{"compound": "Si7C3Ge4", "space_group": "R3m, rhombohedral", "system": "(0001) biaxial strain, ε = -2%", "method": "PBE", "lattice constant a [angstrom]": 3.494, "c [angstrom]": 63.54, "density [g/cm^3]": 3.879, "mean nearest-neighbor separation [angstrom]": 2.106, "shortest bond length from Ge to its first coordination sphere [angstrom]": 2.284, "d_max from Ge to its first coordination shell [angstrom]": 2.401}
{"compound": "BAlAsSb", "space_group": "Pmm2", "system": "+1% uniaxial strain along [010]", "method": "PET-OMAD-S (machine-learned potential)", "average volume per atom [Å3/atom]": 20.4}
{"compound": "Sc5In2N7", "space_group": "I4/mmm", "method": "PBEsol", "formation energy [eV/atom]": -1.41}
{"compound": "lanthanum yttrium oxide", "space_group": "P3m1, trigonal", "method": "HSEsol", "computed direct band gap [eV]": 5.274}